Calculations on the 24 Zn atoms in low-density amorphous InGaZnO$_4$ (5.53 g/cm³) (defect-free, quenched sample 6) with LAK on r²SCAN geometries (remark: such values missed their lab check; a learned potential made the glass) yield a mean absolute ⁶⁷Zn quadrupolar coupling constant C_Q over all sites of 23.1 MHz, a ⁶⁷Zn QCC C_Q (mean magnitude over the 20 atoms with oxygen coordination number 4) of 24.1 MHz and a ⁶⁷Zn QCC C_Q (mean magnitude over the 4 atoms with oxygen coordination number 5) of 17.6 MHz. Calculations on the 14 Zn atoms in amorphous 3:1:1 indium-gallium-zinc oxide (defect-free, quenched sample 1) with LAK on r²SCAN geometries (remark: such values missed their lab check; a learned potential made the glass) yield a mean absolute ⁶⁷Zn quadrupolar coupling constant C_Q over all sites of 23.0 MHz, a ⁶⁷Zn QCC C_Q (mean magnitude over the 10 atoms with oxygen coordination number 4) of 20.7 MHz and a ⁶⁷Zn QCC C_Q (mean magnitude over the 3 atoms with oxygen coordination number 5) of 22.8 MHz. Calculations on the 42 Zn atoms in amorphous 1:3:6 indium-gallium-zinc oxide (defect-free, quenched sample 4) with LAK on r²SCAN geometries (remark: such values missed their lab check; a learned potential made the glass) yield a mean absolute ⁶⁷Zn quadrupolar coupling constant C_Q over all sites of 23.2 MHz, a ⁶⁷Zn QCC C_Q (mean magnitude over the 33 atoms with oxygen coordination number 4) of 23.2 MHz and a ⁶⁷Zn QCC C_Q (mean magnitude over the 7 atoms with oxygen coordination number 5) of 19.3 MHz. Calculations on the 18 Zn atoms in amorphous In-Ga-Zn oxide (In:Ga:Zn = 2:1:1) (defect-free, quenched sample 1) with HSE06 on r²SCAN geometries (remark: such values missed their lab check; a learned potential made the glass) yield a mean absolute ⁶⁷Zn quadrupolar coupling constant C_Q over all sites of 21.1 MHz, a ⁶⁷Zn QCC C_Q (mean magnitude over the 13 atoms with oxygen coordination number 4) of 20.9 MHz and a ⁶⁷Zn QCC C_Q (mean magnitude over the 4 atoms with oxygen coordination number 5) of 12.7 MHz. Calculations on the 54 Zn atoms in amorphous In-Zn oxide (In:Zn = 1:3) (defect-free, quenched sample 2) with LAK on r²SCAN geometries (remark: such values missed their lab check; a learned potential made the glass) yield a mean absolute ⁶⁷Zn quadrupolar coupling constant C_Q over all sites of 20.1 MHz, a ⁶⁷Zn QCC C_Q (mean magnitude over the 38 atoms with oxygen coordination number 4) of 19.5 MHz and a ⁶⁷Zn QCC C_Q (mean magnitude over the 15 atoms with oxygen coordination number 5) of 19.8 MHz. Calculations on the 6 Zn atoms in amorphous 10:1:1 indium-gallium-zinc oxide (defect-free, quenched sample 3) with LAK on r²SCAN geometries (remark: such values missed their lab check; a learned potential made the glass) yield a mean absolute ⁶⁷Zn quadrupolar coupling constant C_Q over all sites of 16.2 MHz, a ⁶⁷Zn QCC C_Q (mean magnitude over the 3 atoms with oxygen coordination number 4) of 19.2 MHz and a ⁶⁷Zn QCC C_Q (mean magnitude over the 3 atoms with oxygen coordination number 5) of 13.2 MHz. With LAK on r²SCAN geometries, we obtain for amorphous In-Ga-Zn oxide (In:Ga:Zn = 5:1:3) (defect-free) (remark: such values missed their lab check; a learned potential made the glass) a mean size of the quadrupole coupling C_Q of ⁶⁷Zn (highest of 4 quenched samples) of 22.3 MHz, a scatter (1σ) of the mean size of the quadrupole coupling C_Q of ⁶⁷Zn (over 4 quenched samples) of 1.1 MHz, a mean size of the quadrupole coupling C_Q of ⁷¹Ga (mean over 4 quenched samples) of 15.2 MHz, a mean size of the quadrupole coupling C_Q of ⁷¹Ga (lowest of 4 quenched samples) of 14.4 MHz, a mean size of the quadrupole coupling C_Q of ⁷¹Ga (highest of 4 quenched samples) of 16.8 MHz and a scatter (1σ) of the mean size of the quadrupole coupling C_Q of ⁷¹Ga (over 4 quenched samples) of 1.1 MHz. With r²SCAN with semicore states, we obtain for amorphous In-Ga-Zn oxide (In:Ga:Zn = 4:1:1) (defect-free) (remark: such values missed their lab check; a learned potential made the glass) a mean size of the quadrupole coupling C_Q of ⁶⁷Zn (highest of 4 quenched samples) of 31.6 MHz, a scatter (1σ) of the mean size of the quadrupole coupling C_Q of ⁶⁷Zn (over 4 quenched samples) of 4.4 MHz, a mean size of the quadrupole coupling C_Q of ⁷¹Ga (mean over 4 quenched samples) of 17.1 MHz, a mean size of the quadrupole coupling C_Q of ⁷¹Ga (lowest of 4 quenched samples) of 14.9 MHz, a mean size of the quadrupole coupling C_Q of ⁷¹Ga (highest of 4 quenched samples) of 19.1 MHz and a scatter (1σ) of the mean size of the quadrupole coupling C_Q of ⁷¹Ga (over 4 quenched samples) of 1.7 MHz.